Crystal & System & Method & Remark & Reaction threshold energy from thermochemistry at 0 K [eV] \\
\hline
gas-phase dissociative ionization e⁻ + SnCl3(SMe) → SnCl3 + SMe⁺ (rearranged) + 2 e⁻ & - & r2SCAN-D4//ωB97X-D3(BJ) & not checked against measurements & 10.56 \\
gas-phase dissociative electron attachment e⁻ + AsMe2(NiPr2) → AsMe(NiPr2) + CH3⁻ & - & r2SCAN-D4//ωB97X-D3(BJ) & not checked against measurements & 2.48 \\
gas-phase dissociative electron attachment e⁻ + Htriaz → CH3CHNNNHCH(CH3)2 + CH3⁻ & parent molecule: 1,3-diisopropyltriazene & CCSD(T)//ωB97X-D3(BJ) & not checked against measurements & 2.97 \\
gas-phase dissociative electron attachment e⁻ + PdCpH → PdCp⁻ (rearranged) + H & - & B2GP-PLYP-D3(BJ)//ωB97X-D3(BJ) & not checked against measurements & 1.04 \\
gas-phase dissociative ionization e⁻ + Mg(OH)(dmap) → Mg(dmap)⁺ + OH + 2 e⁻ & dmap: 1-dimethylamino-2-propoxo & ωB97M-V//ωB97X-D3(BJ) & not checked against measurements & 10.72 \\
the gas-phase dissociative ionization e⁻ + Ti(MeCp)H3 → TiH3 + MeCp⁺ + 2 e⁻ & - & PBE0-D3(BJ)//ωB97X-D3(BJ) & not checked against measurements; a ground state's spin is unsure & 11.76 \\
gas-phase dissociative ionization e⁻ + HfH(NMe2)3 → HfH(NMe2)2 + NMe2⁺ (rearranged) + 2 e⁻ & - & r2SCAN-D4//ωB97X-D3(BJ) & not checked against measurements & 10.02 \\
dissociative electron capture by gaseous TeH(NiPr$_{2}$) to form the TeH⁻ anion and neutral NiPr$_{2}$ & - & r2SCAN-D4//ωB97X-D3(BJ) & not checked against measurements & -0.62 \\
gas-phase ion-pair formation e⁻ + HiPr-fmd → (CH3)2CHNCHNH⁻ + iPr⁺ + e⁻ & parent molecule: N,N'-diisopropylformamidine & CCSD(T)//ωB97X-D3(BJ) & not checked against measurements & 8.91 \\
gas-phase dissociative ionization e⁻ + WCl4(OiPr)2 → WCl3(OiPr)2⁺ + Cl + 2 e⁻ & - & r2SCAN-D4//ωB97X-D3(BJ) & not checked against measurements & 9.78 \\
the gas-phase dissociative ionization e⁻ + PH(NEtMe)2 → PH(NEtMe)⁺ + NEtMe + 2 e⁻ & - & CCSD(T)//ωB97X-D3(BJ) & not checked against measurements & 9.41 \\
gas-phase dissociative ionization e⁻ + Sn(NMe2) → Sn + NMe2⁺ (rearranged) + 2 e⁻ & - & r2SCAN-D4//ωB97X-D3(BJ) & not checked against measurements; an atom's spin-orbit lowering may be too small & 8.43 \\